Compound & Space group & Functional & Bulk elastic modulus [GPa] \\
\hline
Cs₈Hg₇NiH₈F₄₈ & Cm, #8 & r²SCAN & 16 \\
Pd6Au3Pb & P21/m & r²SCAN & 154 \\
Au₁₀In₃ & P6₃/m, #176 & r²SCAN & 132 \\
La₃BO₃N₂ & Pnma, #62 & r²SCAN & 133 \\
chalcopyrite Ga₀.₅Al₀.₅As & - & r2SCAN+rVV10 & 76 \\
VRu₄Si₃ & Im3̄m, #229 & r²SCAN & 284 \\
WNi₆Zn & Cmmm, #65 & r²SCAN & 228 \\
FeVTe₂ & P2₁/c, #14 & r²SCAN & 20 \\
LaSbS₃ & P2₁/c, #14 & r²SCAN & 31 \\
Tb₂Au₂In & P4/mbm, #127 & r2SCAN+rVV10 & 95 \\
Y₂Si₃O₃N₄ & P2₁, #4 & r2SCAN+rVV10 & 173 \\
MgZr₃C₂ & P6₃/mmc, #194 & r²SCAN & 114 \\
Pt₃SnBi₅ & P2/m, #10 & r²SCAN & 90 \\
Zr3TaSe8 & P-3m1 & r2SCAN+D4 & 33 \\
fluorite-type AuGa₂ & - & r²SCAN & 87 \\
MgZn2S3 & Fdd2 & r2SCAN+rVV10 & 74 \\
NiRh2 & I4/mmm & r²SCAN & 204 \\
Tb₂In₃Pb₃ & Pmmm, #47 & r2SCAN+rVV10 & 62 \\
ordered Hg₀.₅Cd₀.₅Te & I4̄2d, #122 & r²SCAN & 40 \\
Mg₂Ir₅SiB₂ & P4/mbm, #127 & GGA-PBEsol & 258 \\
Ba₃Ir(CN)₃ & P6₃/m, #176 & r²SCAN & 55 \\
MgCd2Te3 & Cc & r2SCAN+rVV10 & 41 \\
Zr₆ON & R32, #155 & GGA-PBEsol & 141 \\
marcasite-type OsP₂ & - & r2SCAN+rVV10 & 228 \\
NaAuGa₃ & I4mm, #107 & r2SCAN+rVV10 & 60 \\
ErBi₂O₄I & P4/mmm, #123 & r²SCAN & 75 \\
C15 ScAl2 & Fd-3m & r2SCAN+rVV10 & 96 \\
YAg3Te3 & R-3 & r2SCAN+rVV10 & 43 \\
Hf2GeC & P63/mmc & r²SCAN & 165 \\
Rb₂NaSbSe₄ & I4̄2m, #121 & r2SCAN+rVV10 & 19 \\
Pd₄As₃Se₅ & R3, #146 & r²SCAN & 100 \\
Li₂Pd₂Al & R3̄m, #166 & r2SCAN+rVV10 & 90 \\